Sc4Li2Al3Ga [Amm2] by WC (remark: doubtful: it includes the strain energy of another functional's geometry) -> mixing energy relative to Sc2LiGa2 and Sc2LiAl2 in the P4/mbm structure 1.434 meV atom⁻¹
GaAlLiSc2 [Pmc21] by WC (remark: doubtful: it includes the strain energy of another functional's geometry) -> mixing energy relative to Sc2LiGa2 and Sc2LiAl2 in the P4/mbm structure 0.653 meV atom⁻¹